First-principles data

formula, symmetry, functional, remark, calculated Eg (incl. any SOC shift) − STH level depth [eV]
Nd2(C4H4O4)2(C2O4)·2H2O, #2, "derived from HSE06, and from the study of self-trapping (r2SCAN+rVV10, with the carrier's self-interaction removed), with any spin-orbit correction", 4f levels left out, 2.36
Al3O3N, #166, "derived from HSE06, and from the study of self-trapping (r2SCAN, with the carrier's self-interaction removed), with any spin-orbit correction", -, 3.75
ZnAlON, #26, "derived from HSE06, and from the study of self-trapping (r2SCAN, with the carrier's self-interaction removed), with any spin-orbit correction", -, 2.73
Sc2SnO5, #63, "derived from HSE06, and from the study of self-trapping (r2SCAN, with the carrier's self-interaction removed), with any spin-orbit correction", -, 3.70
tetragonal SiS2, -, "derived from HSE06, and from the study of self-trapping (r2SCAN, with the carrier's self-interaction removed), with any spin-orbit correction", -, 3.71
NaGeSbO5, #15, "derived from HSE06, and from the study of self-trapping (r2SCAN+rVV10, with the carrier's self-interaction removed), with any spin-orbit correction", -, 2.13
RbTlSiS3, #12, "derived from HSE06, and from the study of self-trapping (r2SCAN, with the carrier's self-interaction removed), with any spin-orbit correction", -, 2.05
Ba4Zr3TiO12, #229, "derived from HSE06, and from the study of self-trapping (r2SCAN, with the carrier's self-interaction removed), with any spin-orbit correction", -, 2.52
Hf7SiO16, #1, "derived from HSE06, and from the study of self-trapping (r2SCAN, with the carrier's self-interaction removed), with any spin-orbit correction", -, 3.79
Zr4O5N2, #108, "derived from HSE06, and from the study of self-trapping (r2SCAN+rVV10, with the carrier's self-interaction removed), with any spin-orbit correction", -, 2.95
Ba2ZnO3, #15, "derived from HSE06, and from the study of self-trapping (r2SCAN+rVV10, with the carrier's self-interaction removed), with any spin-orbit correction", -, 3.65
Al3BN4, #8, "derived from HSE06, and from the study of self-trapping (r2SCAN, with the carrier's self-interaction removed), with any spin-orbit correction", -, 4.21